elementary step Si2Cl6_ads → 2 SiCl3_ads at the Si-terminated tetragonal MoSi2(112) surface / RPBE//rev-vdW-DF2 (remark: the path may rise further; only an estimate, as no saddle converged) / apparent activation energy relative to the gas-phase reactant 1.37 eV